Calculations on an N atom (in a molecule with no bond to the surface; bonded to H and 2 C) of intact adsorbed pyrrole on amorphous HfO2 with 6.7 OH per nm² (coverage 0.84 per nm²) with PBEsol ΔSCF on r2SCAN+rVV10 geometries (remark: its lab check passed, but had no case like this; one small patch, and a learned potential made the glass) yield a core-level N 1s binding energy (from the vacuum level of the adsorbate-free surface, calibrated to one measured line) of 405.20 eV.
Calculations on the reaction Mo(N(CH3)2)4* → Mo(N(CH3)2)3* + N(CH3)2* on Mo(110) precovered with 14.3 Zn per nm² (1.75 nm² cell) with optB88-vdW//rev-vdW-DF2 (remark: the same calculation in rev-vdW-DF2 missed its lab check on clean surfaces' barriers; DFT didn't follow the whole path; it binds differently on the clean surface) yield an energy of the transition state less that on the clean surface, both relative to the gas of 3.69 eV.
With HSE06, we obtain for tungsten replacing aluminum (W$_\text{Al}$) in AlSb (remark: unreliable, as a larger cell changes the relaxation energy greatly) a relaxation energy (electron capture at charge +1) of 0.15 eV.
With CCSD(T)//ωB97X-D3(BJ), we obtain for the gas-phase dissociative electron attachment e⁻ + AcOtBu → CH3C(O)OC(CH3)2⁻ + CH3 (parent molecule: tert-butyl acetate) (remark: not checked against measurements) a thermochemical threshold energy at 0 K of 3.20 eV.
Calculations on C on Ge's site next to N on Ge's site in diamond-cubic Ge [Fd-3m] (at the measured lattice, charge -2, spin 1/2, about C1 symmetry, nucleus: Ge with 4 Ge at 2.45 to 2.48 Å, 4.32 Å from the atom with the most spin) with DD-PBE0 on HSE06 geometries (remark: probably depends on the cell's size) yield a net spin on the atom (in its Voronoi cell) of 0.033 electrons.
Calculations on an O atom (bonded to 1 In and 3 Zn; 3.81 Å from the defect) at an O vacancy with one H 2.9 Å away (charge -1; as H on metal; the missing O was bonded to 4 Zn; the metals nearest to the vacant site are Zn at 1.5 Å, Zn at 1.6 Å, Zn at 1.8 Å, Zn at 2.3 Å and Zn at 3.2 Å) in amorphous oxide of In and Zn in the atomic ratio 1:2 with LAK on r2SCAN geometries (remark: such values missed their lab check; a learned potential made the glass; it may ionize in a larger cell; metals trap two of the electrons, and in HSE06 such forms are almost never as stable as charge +1; the sign means little, as η is near 1) yield a quadrupole coupling C_Q of ¹⁷O of 2.53 MHz.
Calculations on the cleavage by aqueous H$_{3}$PO$_{4}$ of the Si-O bond of the SiF$_{2}$-O unit in cyclic SiF$_{2}$O(SiH$_{2}$O) (a model cluster for strained SiO$_{2}$) (with 3 extra explicit water molecules and 1 M etchant, via an associative route) with r2SCAN-D4/SMD//B3LYP-D4 (remark: this method missed its lab check; no saddle was found, so a constrained structure stands in for it) yield a Gibbs energy of the first transition state relative to the separated reactants (Si-O forms, 25 °C) of 30.3 kJ/mol.
Calculations on Co on Zr's site in rock-salt ZrN [Fm-3m] with PBEsol (remark: not checked against measurements) yield a relaxation volume of -3.7 Å³, a local moment on the solute of 2.0 μB, a change in the total moment from the defect of 2.3 μB, a slope of the formation energy with tensile biaxial strain in the (001) plane of 101 meV/% and a slope of the formation energy with tensile strain under uniaxial stress along [100] of 43 meV/%.
Calculations on gold replacing aluminum (Au$_\text{Al}$) in sapphire (Al$_{2}$O$_{3}$) (overall spin moment 1 μB when the defect charge is -1, 0 μB when it is -2) with HISS yield a mass-weighted displacement ΔQ between the charge states (-1/-2) of 6.26 amu^½ Å and a largest displacement of an atom between the charge states (-1/-2) of 0.42 Å.
Calculations on a Ga atom (bonded to 4 O at 1.81 to 1.91 Å) in amorphous oxide of Ga and Zn in the atomic ratio 1:1 (quenched sample no. 4, free of defects) with LAK on r2SCAN geometries (remark: such values missed their lab check; a learned potential made the glass) yield a quadrupole coupling C_Q of ⁷¹Ga of 18.7 MHz.
With PBE0-D3(BJ)/SMD//B3LYP-D4, we obtain for the Si–N bond-breaking reaction of Si(OH)₃-NHSi(OH)₃ (a cluster representing silicon nitride) with HF and H₃PO₄ in water (reactants plus 3 explicit H2O, preformed etchant complex conc. 1 M, associative mechanism) (remark: this method missed its lab check) a Gibbs energy of the reactant complex relative to the separated reactants (25 °C) of 14.4 kJ/mol, a Gibbs energy of the intermediate relative to the separated reactants (adduct, 25 °C) of -3.7 kJ/mol, a Gibbs energy of the second transition state relative to the separated reactants (Si-N breaks, 25 °C) of -3.6 kJ/mol and a Gibbs energy of the product complex relative to the separated reactants (25 °C) of -70.9 kJ/mol.
With r²SCAN, we obtain for an extra Mo atom in amorphous W2N (relaxed from the largest voids, mean over sites) (remark: this method missed its lab check; a learned potential made the glass; an estimate, as the glass settled further at some sites; some hops end in hardly any well; single hops understate the barrier to diffusion) a solution energy at the easiest hop's saddle (against bulk Mo) of 1.84 eV.
With optB86b-vdW, we obtain for ZrSSe (Se-Zr-S from the top) on SnS$_{2}$ halfway between AbC AcB and AbC BaC stacking (stacking listed bottom to top, anions in uppercase, layers strained to a common in-plane lattice constant) (remark: not checked against measurements) an electrostatic potential step (vacuum above minus below) of -16.5 mV.
With r²SCAN, we obtain for an O atom (bonded to 4 In; 3.31 Å from the defect) at an O vacancy (charge +2; the missing O was bonded to 2 In and 1 Zn; nearest metals Zn at 1.7 Å, In at 2.5 Å, In at 2.6 Å, In at 3.4 Å and In at 3.5 Å) in amorphous In-Ga-Zn oxide (In:Ga:Zn = 10:1:1) (remark: such values missed their lab check; a learned potential made the glass) a quadrupole coupling C_Q of ¹⁷O of 1.88 MHz and a field-gradient asymmetry η of 0.61.
Calculations on the reaction NH3(g) → N(surface) + 3/2 H2(g) on rearranged form of bare C54-TiSi2(001), after adsorbing 15.3 N per nm² (1.57 nm² cell) with r2SCAN+rVV10 (remark: not checked against measurements; a rebuilt layer, which a real surface needn't reach) yield a mean reaction energy (from zero up to this coverage) of -0.73 eV.
Calculations on beryllium replacing indium (Be$_\text{In}$) in bixbyite In$_{2}$O$_{3}$ [Ia$\bar{3}$] (charge +1, spin 1, on the In site with 6 O at a mean 2.19 Å, about C1 symmetry, nucleus: O with 3 In at 2.14 to 2.27 Å, with the most spin, mean of 2 alike) with r2SCAN on HSE06 geometries (remark: a lower, rearranged state exists) yield a quadrupole coupling eQVzz/h of ¹⁷O of -10.9 MHz and a net spin on the atom (in its Voronoi cell) of 0.761 electrons.